Calculations on orthorhombic PbPdNd2 [Pnma, #62] with r²SCAN yield an enthalpy of formation of -0.78 eV atom⁻¹.
With r²SCAN, we obtain for triclinic MoCu2O3 [P-1, #2] a V/N of 12.9 A^3/atom.
Calculations on tetragonal Sc7Si3 [P4/mmm, #123] with r²SCAN (remark: the magnetic order is undecided) yield a largest atom-resolved magnetic moment of 0.33 μB, a magnetic polarization J of 0.03 T, an absolute spin polarisation at the Fermi level of 26 % and an energy by which FM order is favored over the best competing order of -2 meV per magnetic atom.
With r²SCAN, we obtain for CrHf3N5 [Cm] an enthalpy of formation of -1.62 eV atom⁻¹.
With r²SCAN, we obtain for triclinic Ta4Ge [P1, #1] a net magnetization of 0.00 μB per atom.
With PBEsol, we obtain for tetragonal V2TiSi [P42/mmc, #131] a compression modulus of 181 GPa.
Calculations on Mg3Fe9O16 [P2] with r²SCAN+U yield a compression modulus of 185 GPa.
Calculations on trigonal HfGaN [P3m1, #156] with r²SCAN yield an enthalpy of formation of -1.05 eV atom⁻¹.